According to r2SCAN+U, CaMgCo2F8 (space group Cmmm) has a largest sphere-integrated spin magnetic moment of 2.64 Bohr magnetons.
At the r²SCAN level, Ba<sub>2</sub>Mg<sub>4</sub>InSn<sub>3</sub> (space group P-4m2, No. 115) (remark: metallic, and in good metals electrons carry most of the heat) shows a v<sub>l</sub> of 3.76 km/s, a shear-wave speed c<sub>s</sub> of 2.05 km/s, a Debye-averaged speed of sound of 2.28 km/s, a Debye temperature of 221 K and a κ<sub>min</sub> of 0.46 W/mK.
At the r²SCAN level, InV<sub>9</sub>S<sub>12</sub> (space group R-3, No. 148) shows an average QTAIM charge of In of 0.81 e, an average QTAIM charge of V of 1.42 e and an average QTAIM charge of S of -1.13 e.
At the r²SCAN level, Zn5GaAl2 (space group Pbam) shows a reflectance at a wavelength of 450 nm of 85 %, a reflectance at a wavelength of 550 nm of 78 %, a reflectance at a wavelength of 633 nm of 78 % and a reflectance at a wavelength of 650 nm of 80 %.
According to r²SCAN, Sc<sub>4</sub>Ni<sub>2</sub>AlGe<sub>4</sub> (space group C2/m, No. 12) has an imaginary part of the dielectric constant due to interband transitions at 0.5 eV of 40, an imaginary part of the dielectric constant due to interband transitions at 0.75 eV of 26, an imaginary part of the dielectric constant due to interband transitions at 1 eV of 26, an imaginary part of the dielectric constant due to interband transitions at 1.25 eV of 27, an imaginary part of the dielectric constant due to interband transitions at 1.5 eV of 23 and an imaginary part of the dielectric constant due to interband transitions at 2 eV of 19.
According to r²SCAN, Ca5In2As (space group I4/mcm) has a number of 4p electrons per arsenic atom in filled states of 4.8 and a centroid of the occupied As 4p PDOS (E<sub>F</sub> = 0) of -2.21 eV.
According to r2SCAN+rVV10, K<sub>3</sub>Ce<sub>2</sub>AcS<sub>6</sub> (space group C2/m, No. 12) has an atomic volume of 29 Å³/atom.
At the r²SCAN level, TaPd<sub>6</sub>Ag (space group P4/mmm, No. 123) shows a principal EFG component V<sub>zz</sub> at the Ta site of -3.95 ×10²¹ V/m², a η<sub>Q</sub>(Ta) of 0.00, a magnitude of C<sub>Q</sub>(Ta) of 303 MHz, a Ta NQR frequency ν<sub>NQR</sub> (highest line) of 64.8 MHz, a principal EFG component V<sub>zz</sub> at the Ag site of 1.82 ×10²¹ V/m² and a η<sub>Q</sub>(Ag) of 0.00.
In experiments on ZrTiO4 (Pbcn), the formation enthalpy is -2024.1 kJ/mol (298 K). According to r²SCAN, ordered Zr<sub>0.5</sub>Ti<sub>0.5</sub>O<sub>2</sub> (space group I4<sub>1</sub>/a, No. 88) has a formation energy per atom of -3.5 eV per atom.
According to r²SCAN, Sr<sub>2</sub>Ag<sub>6</sub>Zn (space group P-3m1, No. 164) has a C11 of 76.8 GPa, a C12 of 45.4 GPa, a C13 of 52.9 GPa, a C33 of 76.4 GPa, a C44 of 20.6 GPa and a C14 of 11.3 GPa.
At the r²SCAN level, Ca<sub>2</sub>NiCuSn<sub>4</sub> (space group Amm2, No. 38) shows a compression modulus of 63 GPa.
At the r²SCAN level, Y5AsP4 (space group Immm) shows an ε<sub>1</sub> at 633 nm of 7.9 and an absorptive part ε<sub>2</sub> of the complex permittivity for 633 nm light of 10.